Simulation summary

When the reaction in water of the OH⁻ anion with the silicon nitride model compound Si(NHSiH3)2(OH)-NHSiH3 to break the Si–N bond (associative attack at 1 molar etchant, with 3 more water molecules included explicitly) is calculated with ωB97M-V/SMD//B3LYP-D4 (remark: this method missed its lab check; in ωB97M-V/SMD it lies below a neighboring minimum, so is no barrier from that side), the Gibbs free energy of TS3 (Si-N bond cleavage) relative to the separated reactants at 25 °C is 44.6 kJ/mol. When gaseous Zr(NEtMe) (name: (ethylmethylamido)zirconium) is calculated with ωB97M-V//ωB97X-D3(BJ) (remark: not checked against measurements; a ground state's spin is unsure), the vertical ionization energy is 5.79 eV, the adiabatic ionization energy (rearranged cation) is 5.65 eV, the VEA is 0.28 eV and the EA (adiabatic) is 0.44 eV. We ran LAK on r2SCAN geometries on a Ga atom (bonded to 4 O; 3.37 Å from the defect) at interstitial H (charge -1; as a hydroxyl; nearest metals Ga at 2.3 Å, Zn at 2.4 Å, Zn at 2.5 Å, Zn at 2.6 Å and Zn at 2.6 Å) in amorphous In-Ga-Zn-O (In:Ga:Zn = 1:3:6) (remark: such values missed their lab check; a learned potential made the glass; metals trap two of the electrons, and in HSE06 such forms are almost never as stable as charge +1; includes a lasting rearrangement of the glass) and found that its gallium-71 quadrupolar coupling C_Q is -12.6 MHz. We ran B2GP-PLYP-D3(BJ)//ωB97X-D3(BJ) on the B⁺ + F + 2e⁻ channel of gas-phase BF electron ionization (remark: not checked against measurements) and found that its 0 K thermochemical threshold energy is 16.18 eV. We ran rev-vdW-DF2//r2SCAN+rVV10 on the reaction HfCl4 → HfCl3* + Cl* at a full inhibitor layer of butylphosphonic acid (bound by BuPO3H2 → PC4H10O3* + ½ H2; 5.9 per nm²) on bare Mo(110) surface (1.54 nm² of surface per supercell) (remark: not checked against measurements; a product has no bond to the surface, and might desorb; includes a rearrangement of the surface; the inhibitors move aside, over an unknown barrier) and found that its energy of the adsorbed products relative to the separated reactants is -0.26 eV. When P on Si's site next to interstitial O in 4H-SiC (P63mc) (in its lowest form at each charge) is calculated with HSE06 (remark: not checked against measurements), the V_rel (q = -1, EF = VBM) is 7.0 Å3, the trace of the relaxation volume tensor for q = -1, EF at the CBM is 6.7 Å3, the sensitivity of the defect formation energy to biaxial tensile strain in the (001) plane, charge state -1, electron chemical potential at the VBM is -140 meV/%, the minimum ∂E_form/∂ε over orientations, uniaxial tension along [100] with lateral relaxation, charge state -1, Fermi level at Ev is -63 meV/% and the upper limit over orientations of the formation energy vs. tensile strain slope, uniaxial stress along [100], charge -1, Fermi energy at the valence band edge is -41 meV/%. We ran rev-vdW-DF2 on SiH2Cl2 adspecies on the Si termination of tetragonal WSi2(112) (remark: this method missed its lab check on binding energies) and found that its Gibbs free energy change on adsorption (harmonic) at 200 °C and 10 Pa is 0.78 eV, its Gibbs free energy change on adsorption (harmonic) at 300 °C and 10 Pa is 1.00 eV and its Gibbs free energy change on adsorption (harmonic) at 400 °C and 10 Pa is 1.23 eV. We ran RPBE on rescaled PBEsol geometries on a (111)-oriented surface of Ir (iridium) (Fm-3m, No. 225) (without surface reconstruction) (remark: not checked against measurements) and found that its surface energy is 2.1 J m⁻². When cleavage of hydrogen from surface-bound AlH(CH3)I, with Al(CH3)I and H both staying adsorbed, on θ-CuAl2(001) terminated by aluminum is calculated with harmonic transition-state theory on optB88-vdW//rev-vdW-DF2 (remark: the same calculation in rev-vdW-DF2 missed its lab check on barriers), the log10(kf/s⁻¹) at 200 °C is 8.8, the log10(kf/s⁻¹) at 300 °C is 9.6, the log10(kf/s⁻¹) at 400 °C is 10.1, the log₁₀(k_−1/s⁻¹), reverse step, per site with θ = 1 for each reacting adsorbate, T = 300 °C is 10.3 and the reactive sticking coefficient at 300 °C (log10) is 0.0. When Al at the C position (AlC) in Si2CN4 (silicon carbodiimide nitride) (Aea2, No. 41) is calculated with r2SCAN with HSE06 band edges (remark: this method missed its lab check on levels), the ZPL (e⁻ capture at q = 0) is 3.41 eV, the relaxation energy for electron capture in charge state 0 is 0.80 eV, the ⟨ħω⟩ (e⁻ capture, initial q = 0) is 83 meV, the classical ΔEb for nonradiative electron capture at charge 0 is 2.11 eV and the full width at half maximum of the emission band at 300 K for electron capture at charge 0 is 0.63 eV. When splitting of Ru(C2H4)Cl3* into co-products RuCl3* and C2H4* on the (0001) face of ruthenium is calculated with RPBE//rev-vdW-DF2 (remark: this method puts whole depositions too far uphill), the reaction energy with each species adsorbed separately is 0.20 eV. We ran LDA on w-Al0.67Sc0.33N:La with La at 2.08% of cation sites (stress-free, single Al31Sc16LaN48 special quasirandom structure, collective polarization reversal through the hexagonal-BN-like intermediate) (remark: not checked against measurements) and found that its activation barrier for ferroelectric switching is 71.9 meV per formula unit, its energy offset of the reversed-polarization state from the starting state, without dopant migration is 12.4 meV per formula unit and its half the switched polarization along c is 107.9 μC/cm2.